Calculated properties

We ran r2SCAN meta-GGA on rock salt manganese mononitride in Fm-3m, no. 225 and found that its ΔH_f is -0.59 eV/atom.
When antimony sulfide in C2/m, no. 12 is calculated with r²SCAN+rVV10, the ΔH_f is -0.28 eV/atom. In the lab, Sb2S3 (amorphous, orange) shows a formation enthalpy of -36 kcal/mol (298 K).
When AgCaO4V in Pnma, no. 62 is calculated with r2SCAN meta-GGA, the ΔH_f is -2.41 eV/atom.
We ran r2SCAN meta-GGA on a disordered solid solution of Al1.792Ga0.208O3 in R-3c, no. 167 and found that its ΔH_f is -3.17 eV/atom.
When a disordered solid solution of In0.111Ga0.889Sb in F-43m, no. 216 is calculated with r²SCAN+rVV10, the ΔH_f is -0.20 eV/atom.
We ran r²SCAN+rVV10 on Sr2Sn(Se4)(OH)6·6H2O in P-1, no. 2 and found that its ΔH_f is -1.28 eV/atom.
We ran r2SCAN meta-GGA on tetragonal SrSnO3 in I4/mcm and found that its ΔH_f is -2.48 eV/atom.
When ZnFeIrO6 in P-31c is calculated with r2SCAN meta-GGA, the ΔH_f is -1.11 eV/atom.
We ran r2SCAN meta-GGA on strontium yttrium niobate in P2_1/c, no. 14 and found that its ΔH_f is -3.39 eV/atom.
We ran r²SCAN+rVV10 on a random alloy of GaSe0.375S0.625 in P63/mmc and found that its ΔH_f is -0.73 eV/atom.
We ran r2SCAN meta-GGA on a disordered solid solution of Cd0.5Fe0.5Pt in P4/mmm, no. 123 and found that its ΔH_f is -0.30 eV/atom.
We ran r²SCAN+rVV10 on BiPtYb in F-43m, no. 216 and found that its ΔH_f is -0.96 eV/atom.